{"formula": "HfZrMo4", "sg": "F-43m", "case": "at 10 GPa", "xc": "DFT (PBEsol)", "remark": "without LO-TO splitting", "highest zone-center phonon [cm⁻¹]": 369}
{"formula": "GaTaC2", "sg": "P6_3mc, No. 186", "xc": "revPBE", "remark": "without LO-TO splitting", "highest zone-center phonon [cm⁻¹]": 819}